{"compound": "Bi1 O1 Pb1", "space_group": "#11", "method": "rev-vdW-DF2", "energy of formation [eV/atom]": -0.74}